First-principles data

| compound | space group | case | theory | wavenumber of the lowest-lying optical phonon at the Brillouin zone centre (negative if imaginary) [cm⁻¹] |
|---|---|---|---|---|
| Bi3SbSe2Te4 | R3m, No. 160 | under uniaxial strain of -1.5% in the [1-100] direction | r2SCAN+D3(BJ) | 15.80 |
| C5HfNb2Si2 | P3m1, No. 156 | - | HSE06 hybrid DFT | 45.33 |
| Cd3In4Mg4Zn | P-43m, No. 215 | - | DFT (PBEsol) | 57.25 |
| BCl2F | Cmcm, No. 63 | - | r2SCAN+D3(BJ) | 28.03 |